crystal; functional; result
Σ13(134) boundary in molybdenum with oxygen atoms occupying interstices 1 and 3; LDA (CP2K, on a learned potential's structure); specific resistance γR 1.200 fΩ m²
W Σ7(123) GB with interstitial N at site 1; r2SCAN (CP2K, on a learned potential's structure, f shell: True, mesh ang: 28, transmission mesh ang: 130); specific resistance γR 1.284 fΩ m²
B for Si in plane 1 (site 1, with 2 Ti and 3 Si as neighbours) at a contact of amorphous Ti0.50Si0.50 on Si, sample 13; HSE06+SOC; "segregation energy with respect to a bulk site -0.36 eV; electron barrier height shift 0.056 eV"
arsenic diffusion via the Si⁰–Si²⁺–O pathway at a rough SiO2/Si(001) interface (entry 27: d(Si–Si) = 2.45 Å, ∠Si–O–Si = 142°); HSE06 (CP2K, on relaxed structures, spin orbit: False); energy barrier for the hop 2.11 eV
a Σ5(310) grain boundary in Mo with its tight atom taken out; r2SCAN (our DFT code, on a learned potential's structure, coarse mesh); "segregation energy per defect -3.09 eV; grain boundary energy 1.86 J/m^2"
the insertion of SiH2 into Cl3Si-Cl; CCSD(T) (Psi4, basis: cc-pV(T+d)Z); energy change of the reaction -212.44 kJ/mol
a Σ27(115) grain boundary in Rh with Si for its tight atom; DFT-r2SCAN; "grain boundary expansion 0.934 Å; specific resistance γR 0.62 fΩ m²"
oxygen on a monolayer of Mo on Pd(111); r2SCAN (our DFT code, free layers: 2, k points: 12, layers: 4); energy of adsorption of oxygen at 1/4 ML surface coverage -4.20 eV
a-Ti0.33(Si,Ge)0.67/Si0.5Ge0.5 contact sample no. 3 with P_Ge at film site no. 3 (4 Ti + 2 Si coordination); a tunnelling model on HSE06+SOC; log₁₀ of contact resistivity ρc in Ω-cm² -9.09
arsenic incorporated in the film on the silicon site surrounded by 4 titanium and 1 silicon atoms (site 1) in sample 1 of silicon contacted with amorphous Ti0.50Si0.50; r2SCAN (our DFT code, on VASP's structure); "segregation energy with respect to a bulk site -1.06 eV; electron barrier height shift 0.031 eV"
oxygen on a monolayer of Ir on Pd on Os(0001); the mean of r2SCAN and BEEF-vdW; "energy of adsorption of oxygen at 1/4 ML surface coverage -2.10 eV; energy to exchange the top two layers with adsorbed oxygen -0.17 eV/atom"
Ge jump along the O-Si⁴⁺-O unit around site 28 (Si-O-Si bond angles of 158° and 135°) in model D of the Si(110)-SiO2 interface; r2SCAN (CP2K, relaxed, arrangements: 3, cutoff ry: 1200, force limit: 0.025); energy change ΔE of the diffusion jump -0.720 eV